Task: estimate the r2SCAN on r2SCAN+rVV10 geometries result for a surface Hf atom (bonded to 5 O and F, and to F of the adsorbate; 3.2 Å below the adsorbate-free surface's top heavy atom) beside reacted HF (split into F (on Hf) and H (on O)) on amorphous HfO₂ with a surface fluorine density of 6.7 nm⁻² (coverage 0.84 per nm²) (remark: one small patch, and a learned potential made the glass; the surface is metastable, as it has a lower form; other products may be lower).
Answer: Bader charge of Hf (ground state) 2.70 e and Bader charge of Hf (with the core hole, counting its charge) 2.87 e